DFT results

Q: What does revTPSS give for NaRhS2 in P-3m1?
A: The CBM effective mass is 0.38 m₀.

Q: What does r²SCAN give for Mo₄Co₂NiRu in Pmm2, orthorhombic?
A: The average volume per atom is 13 Å³ per atom.